DFT results

[HSE06 on r2SCAN+rVV10 geometries] Y/Nb-codoped HfO2 in the antipolar Pbca phase, 12.5 cation% Y and 12.5 cation% Nb, fully relaxed, single Hf24Y4Nb4O64 SQS (remark: not checked against measurements): relative energy with respect to the ferroelectric Pca2_1 phase = -7.4 meV per formula unit
[HSE06 on r2SCAN+rVV10 geometries] non-polar orthorhombic (Pbcn) HfO2 with Te on 6.25% of the cation sites, stress-free, one quasi-random Hf30Te2O64 cell (remark: not checked against measurements): relative energy with respect to the ferroelectric Pca2_1 phase = 10.0 meV per formula unit
[r2SCAN+rVV10] tetragonal P42/nmc HfO2 co-doped with V on 3.12% of cation sites and N on 1.56% of anion sites, fully relaxed, single Hf31VO63N SQS (remark: this method missed its lab check; the tetragonal cell is distorted, and is tetragonal only on average): relative energy with respect to the ferroelectric Pca2_1 phase = 59.3 meV per formula unit
[r2SCAN] monoclinic HfO2 (P21/c) alloyed with Ti at 12.5% of the metal sites, fully relaxed, single Hf28Ti4O64 SQS (remark: not checked against measurements): relative energy with respect to the ferroelectric Pca2_1 phase = -67.5 meV per formula unit
[PBEsol] Sc-substituted Pbca ZrO2 (6.25% of cation sites) carrying both compensating (1.56%) and uncompensated (1.56%) vacancies on the O sublattice, fully relaxed, single Zr30Sc2O62 SQS (remark: not checked against measurements): relative energy with respect to the ferroelectric Pca2_1 phase = -7.4 meV per formula unit
[HSE06 on r2SCAN+rVV10 geometries] vacancy-compensated Sm-doped Hf0.5Zr0.5O2 (monoclinic, P21/c) with 12.5% Sm on cation sites and 3.12% vacancies on O sites, fully relaxed, single Hf14Zr14Sm4O62 SQS (remark: not checked against measurements; the polar phase is strongly distorted): relative energy with respect to the ferroelectric Pca2_1 phase = -35.3 meV per formula unit
[HSE06 on r2SCAN+rVV10 geometries] vacancy-compensated Cr-doped ZrO2 (monoclinic, P21/c) with 12.5% Cr on cation sites and 3.12% vacancies on O sites, fully relaxed, single Zr28Cr4O62 SQS (remark: not checked against measurements): relative energy with respect to the ferroelectric Pca2_1 phase = -63.1 meV per formula unit
[HSE06 on r2SCAN+rVV10 geometries] tetragonal P42/nmc ZrO2 with Y substituting 12.5% of the cation sites and charge-compensating vacancies on 3.12% of the O sites, fully relaxed, single Zr28Y4O62 SQS (remark: the same calculation in r2SCAN+rVV10 missed its lab check; a more distorted form of the stress-free polar phase is lower): relative energy with respect to the ferroelectric Pca2_1 phase = -42.5 meV per formula unit
[r2SCAN+rVV10] HfO2 in the orthorhombic Pbcn structure with 3.12% Ce substitution on the cation sublattice, fully relaxed, single Hf31CeO64 SQS (remark: not checked against measurements): relative energy with respect to the ferroelectric Pca2_1 phase = 66.2 meV per formula unit
[r2SCAN+rVV10] Lu/Nb-codoped ZrO2 in the antipolar Pbca phase, 3.12 cation% Lu and 3.12 cation% Nb, fully relaxed, single Zr30LuNbO64 SQS (remark: not checked against measurements): relative energy with respect to the ferroelectric Pca2_1 phase = -14.1 meV per formula unit
[LDA] Lu/Nb co-substituted Hf0.5Zr0.5O2 (monoclinic, P21/c) with cation fractions of 12.5% and 12.5%, respectively, fully relaxed, single Hf12Zr12Lu4Nb4O64 SQS (remark: not checked against measurements): relative energy with respect to the ferroelectric Pca2_1 phase = -34.1 meV per formula unit
[HSE06 on r2SCAN+rVV10 geometries] tetragonal (P42/nmc) ZrO2 with Si on 6.25% of the cation sites and uncompensated vacancies on 1.56% of the O sites, stress-free, one quasi-random Zr30Si2O63 cell (remark: the same calculation in r2SCAN+rVV10 missed its lab check): relative energy with respect to the ferroelectric Pca2_1 phase = -29.1 meV per formula unit